Simulation summary

transition-state theory on RPBE with r2SCAN+rVV10's prefactor gives an isolated Mg adatom at the A step of stepped Re(0001) (square microfacet) (remark: the same calculation in r2SCAN+rVV10 missed its lab check on barriers) a per-path rate constant for hopping along the foot of the step at 25 °C of 2.3e+08 s⁻¹, a per-path rate constant for hopping along the foot of the step at 100 °C of 1.7e+09 s⁻¹, a per-path rate constant for hopping along the foot of the step at 250 °C of 1.7e+10 s⁻¹ and a per-path rate constant for hopping along the foot of the step at 400 °C of 5.9e+10 s⁻¹.
transition-state theory on RPBE with r2SCAN+rVV10's prefactor predicts that a single Mo adatom at an A step (with a square microfacet) of Au(111) (remark: the same calculation in r2SCAN+rVV10 missed its lab check on barriers; the adatom is metastable, as it's lower once it enters or rearranges the surface) has a per-path rate constant for hopping along the foot of the step at 25 °C of 11000 s⁻¹, a per-path rate constant for hopping along the foot of the step at 100 °C of 570000 s⁻¹, a per-path rate constant for hopping along the foot of the step at 250 °C of 5e+07 s⁻¹ and a per-path rate constant for hopping along the foot of the step at 400 °C of 6e+08 s⁻¹.